Simulation summary

PBEsol predicts that CdPb$_5$S$_5$Se (space group P3m1) (under uniaxial strain of +1% in the [0001] direction) has an energy relative to the unstrained structure of 0.427 meV per atom and a uniaxial stress (+ tensile, − compressive) of 0.549 GPa.
WC gives ZnBeTe$_2$ (space group P$\bar{4}$m2) (under uniaxial strain of -0.75% in the [001] direction) an energy relative to the unstrained structure of 0.286 meV per atom and a uniaxial stress (+ tensile, − compressive) of -0.424 GPa.
CHGNet 0.3.0+D3(BJ) (machine-learned potential) gives Ag5BrI4 (space group I4/mmm) (+2% biaxial strain in the (110) plane) an energy relative to the unstrained structure of 2.335 meV per atom and a ⟨σ$_∥$⟩ (tension positive) of 0.638 GPa.
vdW-DF3-opt2 predicts that Al$_3$NPAs (space group Imm2) ((001) biaxial strain, ε = -1%) has an energy relative to the unstrained structure of 1.647 meV per atom and a ⟨σ$_∥$⟩ (tension positive) of -1.511 GPa.
MACE-MPA-0 (machine-learned potential) gives Cu4SSeTe2 (space group P3m1) (+2% biaxial strain in the (10-10) plane) an energy relative to the unstrained structure of 3.124 meV per atom and a ⟨σ$_∥$⟩ (tension positive) of 1.128 GPa.
r2SCAN gives rocksalt MgO (under uniaxial strain of +2.25% in the [111] direction) an energy relative to the unstrained structure of 5.053 meV per atom and a uniaxial stress (+ tensile, − compressive) of 8.146 GPa.
MACE-MPA-0+D3(BJ) (machine-learned potential) predicts that beta-HgCu$_2$I$_4$ (space group I$\bar{4}$2m) (under uniaxial strain of -3% in the [001] direction) has an energy relative to the unstrained structure of 1.031 meV per atom and a uniaxial stress (+ tensile, − compressive) of -0.329 GPa.
EAM (force field) gives Cr3Si-type PtTi$_3$ (+4.5% [001]/[110] shear strain) an energy relative to the unstrained structure of 1.466 meV per atom and a shearing stress of 0.621 GPa.
r2SCAN gives ZrGeO$_4$ (space group Cmmm) (under uniaxial strain of -2.25% in the [100] direction) an energy relative to the unstrained structure of 6.730 meV per atom and a uniaxial stress (+ tensile, − compressive) of -8.245 GPa.
r2SCAN gives CuCdAlS3 (space group Cm) (-2% biaxial strain in the (001) plane) an energy relative to the unstrained structure of 5.137 meV per atom and a ⟨σ$_∥$⟩ (tension positive) of -2.028 GPa.
MACE-MPA-0 (machine-learned potential) gives Mg3Zn4O7 (space group R3m) (+2% biaxial strain in the (0001) plane) an energy relative to the unstrained structure of 7.166 meV per atom and a ⟨σ$_∥$⟩ (tension positive) of 4.529 GPa.
PET-MAD-S 1.6 (machine-learned potential) predicts that AlScN$_2$ (space group P4/mmm) ((001) biaxial strain, ε = +2.4%) has an energy relative to the unstrained structure of 14.88 meV per atom and a ⟨σ$_∥$⟩ (tension positive) of 9.386 GPa.
WC gives WO$_3$ (space group P$\bar{4}$2$_1$m) ((001) biaxial strain, ε = +0.75%) an energy relative to the unstrained structure of 1.011 meV per atom and a ⟨σ$_∥$⟩ (tension positive) of 1.317 GPa.
r²SCAN+rVV10 predicts that W$_2$SeS$_2$Te (space group Cm) (under uniaxial strain of -0.5% in the [001] direction) has an energy relative to the unstrained structure of 0.314 meV per atom and a uniaxial stress (+ tensile, − compressive) of -0.975 GPa.
PBEsol predicts that Al$_4$NP$_2$As (space group Pmm2) (under uniaxial strain of +1% in the [001] direction) has an energy relative to the unstrained structure of 0.384 meV per atom and a uniaxial stress (+ tensile, − compressive) of 0.717 GPa.
r²SCAN+rVV10 predicts that Pb$_2$In$_2$KCs (space group P4mm) (+2.25% [100]/[001] shear strain) has an energy relative to the unstrained structure of 0.281 meV per atom and a shearing stress of 0.111 GPa.